First-principles data

## perovskite MgGeO3 (Pnma)
LDA results
remark: doubtful
hole eff. mass (directional harmonic avg.): 1.617 m_e